Formula & Case & Method & Remark & Result \\
\hline
gas-phase reaction Si(CH3)3(N(C(CH3)(NCH3))(CH3)) → Si(CH2)(CH3)(N(C(CH3)(NCH3))(CH3)) + CH4 & - & PBE0-D3(BJ) & not checked against measurements & enthalpy change for the reaction at 298 K 169.6 kJ/mol; reaction entropy at 298 K and 1 bar 159 J/(mol K) \\
gas-phase reaction Hf(CH3)2Cp2 + B(OH)(OSiH3)2 → Hf(OB(OSiH3)2)(CH3)Cp2 + CH4 & second reactant: a molecular model of boron's hydroxyl; surface modeled: silica & PW6B95-D3(BJ)//ωB97X-D3(BJ) & not checked against measurements & molar reaction enthalpy Δ$_{r}$H at T = 298 K -191.9 kJ/mol \\
gas-phase reaction Ru(Me-amd)2(CO)2 → Ru(Me-amd)(CO)2 + Me-amd & Me-amd: N,N'-dimethylacetamidinate & optB88-vdW//PBE0-D3(BJ) & not checked against measurements & enthalpy change for the reaction at 298 K 310.6 kJ/mol \\
the gas-phase ligand exchange PtCl2(CO)2 + AlH3 → PtHCl(CO)2 + AlH2Cl & - & r2SCAN-D4//ωB97X-D3(BJ) & not checked against measurements & molar reaction enthalpy Δ$_{r}$H at T = 298 K -136.9 kJ/mol \\
gas-phase conversion of MoCl$_{4}$ to Mo(NH$_{2}$NH)Cl$_{3}$ via protonolysis by N$_{2}$H$_{4}$ with release of HCl & - & PBE0-D3(BJ)//ωB97X-D3(BJ) & the same calculation in ωB97M-V missed its lab check on transition metals' reaction enthalpies & molar reaction enthalpy Δ$_{r}$H at T = 298 K -9.5 kJ/mol \\
gas-phase reaction MoF6 + Si(OH)(NH2)3 → Mo(OSi(NH2)3)F5 + HF & second reactant: a molecular model of a silanol on nitride; surface modeled: silicon nitride & PBE0-D3(BJ)//ωB97X-D3(BJ) & not checked against measurements & molar reaction enthalpy Δ$_{r}$H at T = 298 K -44.1 kJ/mol \\
the gas-phase silylation Si(CH3)3(N(CH3)2) + SiH4 → CH3Si(CH3)2SiH3 + HN(CH3)2 & - & PW6B95-D3(BJ)//ωB97X-D3(BJ) & not checked against measurements & molar reaction enthalpy Δ$_{r}$H at T = 298 K 58.5 kJ/mol \\
gas-phase protolysis Cu(dmap)2 + HCl → Cu(dmap)Cl + Hdmap & Hdmap: 1-dimethylamino-2-propanol, dmap: 1-dimethylamino-2-propoxide & ωB97M-V//ωB97X-D3(BJ) & this method missed its lab check on transition metals' reaction enthalpies & molar reaction enthalpy Δ$_{r}$H at T = 298 K -8.6 kJ/mol; Gibbs free energy of reaction at 100 °C and 1 bar -35.3 kJ/mol; Gibbs free energy of reaction at 200 °C and 1 bar -42.4 kJ/mol; Gibbs free energy of reaction at 300 °C and 1 bar -49.4 kJ/mol; Gibbs free energy of reaction at 400 °C and 1 bar -56.2 kJ/mol \\